- perovskite cell of 8 BaTiO$_{3}$ units with co-substitution of 6 Ba by Ca and 6 Ti by Zr, one quasi-random cell, stress-free, space group Cc, pseudocubic axes a ≤ b ≤ c: PBEsol on r2SCAN+rVV10 geometries (remark: not checked against measurements) a-axis Born effective charge averaged over the Ba atoms 2.67 e, mean Ba BEC along b 2.67 e, ⟨Z*$_{cc}$⟩ of Ba 2.74 e, a-axis Born effective charge averaged over the Ca atoms 2.50 e, mean Ca BEC along b 2.50 e, ⟨Z*$_{cc}$⟩ of Ca 2.49 e
- C-doped BaTiO$_{3}$ perovskite (1 C replacing Ti per 8 f.u.), stress-free, space group R3m, pseudocubic axes a ≤ b ≤ c: PBEsol on r2SCAN+rVV10 geometries (remark: not checked against measurements; functionals give different forms of the perovskite cell) a-axis Born effective charge averaged over the Ba atoms 2.80 e, mean Ba BEC along b 2.80 e, ⟨Z*$_{cc}$⟩ of Ba 2.80 e, a-axis Born effective charge averaged over the Ti atoms 5.69 e, mean Ti BEC along b 5.69 e, ⟨Z*$_{cc}$⟩ of Ti 5.69 e